Computed values

At the r2SCAN+rVV10//rev-vdW-DF2 level, the elementary step Ir(C2H5)Cl2* + H* → IrCl2* + C2H6* on Ir(111) (remark: this method puts whole depositions too far uphill; a bond is so stretched that an adsorbate may be little more than its pieces) shows a reaction energy E_rxn, non-interacting separate adsorbates of 0.14 eV.
At the r2SCAN+rVV10 level, the reaction F* + H* → HF(g) (recombinative desorption) at two bonded surface atoms (Si-F and Ge-H) on otherwise H-covered Si(110) (1.25 nm² cell) (remark: not checked against measurements) shows a reaction energy to the separated products of 2.89 eV, a reaction energy (to the adsorbed products, before desorption) of 2.63 eV and a desorption energy of the gas-phase product of 0.26 eV.
According to r2SCAN+rVV10, monoclinic (P21/c) HfO2 with Sc on 6.25% of the cation sites and compensating vacancies on 1.56% of the O sites (clamped to the polar phase's (111) plane at +3% biaxial strain, in its own lowest orientation, one quasi-random Hf30Sc2O63 cell) has a mass density of 9.964 g cm⁻³ and an effective polar phonon frequency of 335 cm-1.
According to transition-state theory on HSE06-D3(BJ)//r2SCAN+rVV10, trimethylaluminium adsorbed on a full inhibitor layer of acetic acid (bound by AcOH + OH* → C2H3O2* + H2O; 3.4 per nm²) on amorphous SiO2 with 4.1 OH per nm² (1.45 nm² cell, gas at 10 Pa) (remark: not checked against measurements; one patch of a glass that a learned potential made; the slab has a lower form; with estimated vibrations) has a log10 of the equilibrium fractional coverage by the intact molecule at 250 °C, ignoring reactions of -3.3.